{"compound": "Co7Ir", "space_group": "Fm-3m", "system": "Ni dopant on a Co site (next to 12 Co), on 1 of 28 sublattice sites", "method": "HSE06", "remark": "doubtful: it includes the strain energy of another functional's geometry", "substitution energy [eV]": 0.19}
{"compound": "As4P3SY8", "space_group": "R-3m", "system": "Se dopant on a P site, on 1 of 6 sublattice sites", "method": "PBEsol", "substitution energy [eV]": -0.70}
{"compound": "Ge6Os7Sc4", "space_group": "Im-3m", "system": "Ta dopant on a Sc site, on 1 of 8 sublattice sites", "method": "MACE-MPA-0 (machine-learned potential)", "substitution energy [eV]": 0.86}
{"compound": "rhombohedral LaGaO3", "space_group": "R-3c", "system": "Sr substituting for La, 1 in 8", "method": "LDA", "remark": "doubtful: it includes the strain energy of another functional's geometry", "substitution energy [eV]": 3.52}
{"compound": "Au4Hf2Sn4Zr", "space_group": "Fmm2", "system": "Bi dopant on a Sn site (site 1 of 2), on 1 of 12 sublattice sites", "method": "HSE06", "remark": "doubtful: it includes the strain energy of another functional's geometry", "substitution energy [eV]": 1.01}
{"compound": "chalcopyrite zinc silicon phosphide", "space_group": "I-42d", "system": "Pb dopant on a Si site, on 1 of 8 sublattice sites", "method": "HSE06", "remark": "doubtful: it includes the strain energy of another functional's geometry", "substitution energy [eV]": 1.77}
{"compound": "Ag5Y", "space_group": "F-43m", "system": "In dopant on an Ag site (6-fold site), on 1 of 20 sublattice sites", "method": "PBEsol", "substitution energy [eV]": -0.32}
{"compound": "Ti2CAs", "space_group": "R-3m", "system": "V substituting for Ti, 1 in 14", "method": "MACE-MPA-0 (machine-learned potential)", "substitution energy [eV]": 0.53}
{"compound": "antiferrodistortive STO", "system": "Pb dopant on a Ti site, on 1 of 8 sublattice sites", "method": "r²SCAN+rVV10", "substitution energy [eV]": 8.45}
{"compound": "CdMgSe2", "space_group": "P-4m2", "system": "Bi dopant on a Se site, on 1 of 16 sublattice sites", "method": "BLYP", "remark": "doubtful: it includes the strain energy of another functional's geometry", "substitution energy [eV]": 3.05}
{"compound": "I3Y2", "space_group": "C2/m", "system": "Ti dopant on an Y site (9-fold site), on 1 of 12 sublattice sites", "method": "r²SCAN+D3(BJ)", "substitution energy [eV]": 1.59}
{"compound": "orthorhombic gadolinium aluminate", "system": "Zn dopant on an Al site, on 1 of 8 sublattice sites", "method": "PBEsol", "substitution energy [eV]": 6.34}
{"compound": "BaRh2Zn2", "space_group": "I4/mmm", "system": "La substituting for Ba, 1 in 5", "method": "MACE-MPA-0 (machine-learned potential)", "substitution energy [eV]": -1.13}
{"compound": "barium metaniobate", "space_group": "Pbam", "system": "Pb dopant on a Nb site, on 1 of 8 sublattice sites", "method": "PET-OMat-S (machine-learned potential)", "substitution energy [eV]": 7.79}
{"compound": "AlAs5Ga5Sb", "space_group": "Cm", "system": "S dopant on a Sb site, on 1 of 4 sublattice sites", "method": "LDA", "remark": "doubtful: it includes the strain energy of another functional's geometry", "substitution energy [eV]": -0.89}
{"compound": "CaSe2Y", "space_group": "R-3m", "system": "Cl dopant on a Se site, on 1 of 14 sublattice sites", "method": "r2SCAN", "substitution energy [eV]": 1.17}